DFT (PBEsol) run on W₉Ta₂As in P4/nmm finished: V/N = 15.9 Å³ per atom
r2SCAN meta-GGA run on ScY₂N₃ in P3̄m1 finished: V/N = 13.6 Å³ per atom
r2SCAN meta-GGA run on ordered K₀.₄Na₀.₆ in P4₂/mnm finished: V/N = 51.8 Å³ per atom
HSE06 hybrid DFT run on InAlAs2 in Pna21 finished: V/N = 25.5 Å³ per atom
r2SCAN meta-GGA run on SrMgSn2O6 in R-3 finished: V/N = 13.0 Å³ per atom
r2SCAN+U run on TiSi₂O₆ in C2 finished: V/N = 14.3 Å³ per atom
r2SCAN meta-GGA run on Mo₃Zr₂C₅ in P6₃/mmc finished: V/N = 11.2 Å³ per atom
r2SCAN+rVV10 run on IrBa₂ in P3̄m1 finished: V/N = 42.3 Å³ per atom
r2SCAN meta-GGA run on NbTi₃N₅ in Cmcm finished: V/N = 10.4 Å³ per atom
r2SCANh run on LiZn₇V₇O₂₈S in P1 finished: V/N = 12.6 Å³ per atom
r2SCAN meta-GGA run on Zn₃Ba₂Cs₂P₄ in P3̄m1 finished: V/N = 29.2 Å³ per atom
r2SCAN meta-GGA run on Mo₅UY₃₅LaO₇₂ in P1 finished: V/N = 13.7 Å³ per atom
r2SCAN meta-GGA run on MgHfAs2 in I41/amd finished: V/N = 20.4 Å³ per atom
HSE06 hybrid DFT run on Li₃NaCs₈Ge₁₂As₄ in R3 finished: V/N = 32.9 Å³ per atom
r2SCAN meta-GGA run on ZnY₆S₄ in Cmcm finished: V/N = 23.0 Å³ per atom
r2SCAN+rVV10 run on Hg₁₁O₄I₂BrCl in P1 finished: V/N = 24.6 Å³ per atom